Calculated properties

C2H6Cl5TaTe in Cmc21, no. 36, at 3 GPa by rVV10 (remark: doubtful) -> electron effective mass 2.96 mₑ
Au2In2Sb in P-3m1, +1% biaxial strain in the (0001) plane by vdW-DF3-opt1 -> computed band gap 0.00 eV